SnO2 (Pnma): calculated and measured properties

Bulk modulus
- calculated, r2SCAN: 78 GPa
- experiment: 417 GPa (PbCl2 type)